Task: estimate the GGA-PBE result for Ta$_2$O$_5$ (Pbam, no. 55).
Answer: D$_{calc}$ 5.880 g/cc, average nearest-neighbor distance 1.874 Å, unit-cell parameter a 5.754 Å, lattice constant b 12.03 Å, length of lattice vector c 3.606 Å and minimum nearest-neighbour distance for Ta 1.829 Å
Experimentally, Ta2O5 (α, tetragonal) has a density of 8.37 g/cm³.

Task: estimate the rev-vdW-DF2 result for NiFBr (R3m, no. 160).
Answer: total magnetic moment per atom 0.67 μ_B/atom